DFT results

Crystal & Symmetry & Case & Theory & Remark & Result & expt. \\
\hline
alpha-zirconium monosilicide (110) & - & 8.3 Å thick film & HSE06 & - & density of states within about 0.2 eV of the Fermi energy 0.366 states/eV per atom & - \\
SrSn$_{4}$ (110) & Cmcm, #63 & 18.3 Å thick film & EV93 & doubtful & density of states within about 0.2 eV of the Fermi energy 0.511 states/eV per atom & - \\
ScCu$_{3}$Ga$_{2}$ (10$\bar{1}$0) & P6$_{3}$/mmc, #194 & 7.2 Å thick film & HSE06 & - & density of states within about 0.2 eV of the Fermi energy 0.386 states/eV per atom & - \\
Nb3S4 & P-3m1 & sheet, 1 layer & HSE03 & - & density of states within about 0.2 eV of the Fermi energy 0.251 states/eV per atom & - \\
Zr2Ru3PdSi3 & Amm2 & (010) surface, 16.3 Å film & PBEsol & - & density of states within about 0.2 eV of the Fermi energy 0.562 states/eV per atom & - \\
ScNiAl$_{2}$ & Cmcm, #63 & - & PBEsol & - & density of states within about 0.2 eV of the Fermi energy 0.428 states/eV per atom & - \\
Sc5Bi4Se & - & (001) film, about 15 Å thick (on the ordered crystal's own axes) & optPBE-vdW & - & density of states within about 0.2 eV of the Fermi energy 0.318 states/eV per atom & - \\
Zr$_{2}$AuAl$_{2}$ (100) & P4/mbm, #127 & 9.8 Å thick film & r²SCAN & - & density of states within about 0.2 eV of the Fermi energy 0.587 states/eV per atom & - \\
TiNi$_{4}$ (110) & I4/m, #87 & 15.9 Å thick film & r²SCAN & - & density of states within about 0.2 eV of the Fermi energy 1.142 states/eV per atom & - \\
Fe$_{4}$Pt$_{3}$Ni (110) & P4/mmm, #123 & 3.8 Å thick film & PBEsol & - & density of states within about 0.2 eV of the Fermi energy 1.023 states/eV per atom; DOS spin polarization near E$_{F}$ -55.41 %; maximum atom-resolved spin moment 3.092 Bohr magnetons & - \\
UAsS (100) & I4/mmm, #139 & 7.6 Å thick film & PBEsol & - & density of states within about 0.2 eV of the Fermi energy 1.954 states/eV per atom; DOS spin polarization near E$_{F}$ 86.07 %; maximum atom-resolved spin moment 1.710 Bohr magnetons & - \\
NbIr & - & thin film exposing the (001) face, ~10 Å thick, outermost Nb replaced by Hf & r²SCAN & - & density of states within about 0.2 eV of the Fermi energy 0.643 states/eV per atom & - \\
NiCu3 & P-6m2 & (11-20) surface, 6.2 Å film & PBEsol & - & density of states within about 0.2 eV of the Fermi energy 0.674 states/eV per atom; DOS spin polarization near E$_{F}$ -25.47 %; maximum atom-resolved spin moment 0.355 Bohr magnetons & - \\
Ga$_{2}$Sn$_{2}$Bi (100) & P4/mbm, #127 & 12.8 Å thick film & r²SCAN & doubtful & density of states within about 0.2 eV of the Fermi energy 0.364 states/eV per atom & - \\
SrLa$_{4}$Te$_{5}$ & I4/mmm, #139 & - & BEEF-vdW & - & density of states within about 0.2 eV of the Fermi energy 0.752 states/eV per atom & - \\
C54 titanium disilicide (110) & Fddd, #70 & 4.1 Å thick film & optB88-vdW & - & density of states within about 0.2 eV of the Fermi energy 0.490 states/eV per atom & - \\
CoAl$_{6}$Ge$_{2}$ (10$\bar{1}$0) & P$\bar{6}$2m, #189 & 17.2 Å thick film & PBEsol & - & density of states within about 0.2 eV of the Fermi energy 0.328 states/eV per atom & - \\
ZnInGa & - & thin film exposing the (001) face, thickness: approx. 12 Å, indexing: ordered cell, substitution: Pb for outermost Ga & PBEsol & - & density of states within about 0.2 eV of the Fermi energy 0.392 states/eV per atom & - \\
CoGa$_{2}$Al$_{6}$ (001) & Immm, #71 & 18.7 Å thick film & r2SCAN+rVV10 & - & density of states within about 0.2 eV of the Fermi energy 0.333 states/eV per atom & - \\
PtPd & P$\bar{6}$m2, #187 & - & HSE06 & - & density of states within about 0.2 eV of the Fermi energy 1.289 states/eV per atom; average band velocity magnitude at E$_{F}$ 4.011 10⁵ m/s & - \\
Co3NiCu2 & P-6m2 & - & vdW-DF2 & - & density of states within about 0.2 eV of the Fermi energy 0.937 states/eV per atom; DOS spin polarization near E$_{F}$ -58.31 %; maximum atom-resolved spin moment 1.587 Bohr magnetons & - \\
Li$_{3}$In$_{2}$ (10$\bar{1}$1) & R$\bar{3}$m, #166 & 3.9 Å thick film & AM05 & - & density of states within about 0.2 eV of the Fermi energy 0.641 states/eV per atom & - \\
SnSi4C2Ge3 & Imm2 & - & r²SCAN & doubtful & density of states within about 0.2 eV of the Fermi energy 0.114 states/eV per atom & - \\
Hf$_{2}$Nb$_{3}$TiC$_{6}$ (110) & C2/m, #12 & 9.0 Å thick film & N12 & - & density of states within about 0.2 eV of the Fermi energy 0.281 states/eV per atom & - \\
HfTi$_{4}$MoN$_{6}$ (100) & C2/m, #12 & 4.5 Å thick film & PBEsol & - & density of states within about 0.2 eV of the Fermi energy 0.567 states/eV per atom & - \\
Fe3Al & P63/mmc & - & BLYP & - & density of states within about 0.2 eV of the Fermi energy 0.698 states/eV per atom; DOS spin polarization near E$_{F}$ -27.43 %; maximum atom-resolved spin moment 2.218 Bohr magnetons & Fe3Al (phase not stated): ordered moment = 1.46 μB (for Fe, Fe_A site, simple-cubic sublattice, neutron diffraction) \\
AgInBi (110) & F$\bar{4}$3m, #216 & 4.8 Å thick film & HSE03 & doubtful & density of states within about 0.2 eV of the Fermi energy 0.533 states/eV per atom & - \\
LuRhSn (10$\bar{1}$0) & P$\bar{6}$2m, #189 & 13.0 Å thick film & HSE06 & doubtful & density of states within about 0.2 eV of the Fermi energy 0.510 states/eV per atom & - \\
Ta2WTiC4 & - & (100) film, about 9 Å thick & PBEsol & doubtful & density of states within about 0.2 eV of the Fermi energy 0.406 states/eV per atom & - \\
MgSc$_{4}$PdCu$_{2}$ (11$\bar{2}$0) & R$\bar{3}$m, #166 & 4.7 Å thick film & HSE06 & - & density of states within about 0.2 eV of the Fermi energy 0.609 states/eV per atom & - \\
L12 Pt$_{3}$In (311) & - & 6.0 Å thick film & r²SCAN & - & density of states within about 0.2 eV of the Fermi energy 0.764 states/eV per atom & - \\
Ag$_{2}$In$_{3}$ (100) & C2/m, #12 & 9.0 Å thick film & PBEsol & - & density of states within about 0.2 eV of the Fermi energy 0.410 states/eV per atom & - \\